DFT results

Calculations on a neutral As atom on P's site in H:InP(001)-2×2 (1 H/dimer, cell area 1.39 nm²) with rev-vdW-DF2//r²SCAN+rVV10 (remark: r2SCAN+rVV10 missed its lab check) yield a segregation energy from the ninth atomic layer to the top atomic layer (a covered site) (negative if favourable) of 0.20 eV, a segregation energy from the ninth atomic layer to the top atomic layer (a threefold site next to one anion) (negative if favourable) of -0.21 eV, a segregation energy from the ninth atomic layer to the third atomic layer (negative if favourable) of -0.14 eV, a segregation energy from the ninth atomic layer to the fifth atomic layer (negative if favourable) of -0.02 eV and a segregation energy from the ninth atomic layer to the seventh atomic layer (negative if favourable) of -0.03 eV.